Calculated properties

r²SCAN gives Zr$_{2}$Mn$_{3}$Ni [P6$_{3}$/mmc] a formation energy of -0.24 eV per atom.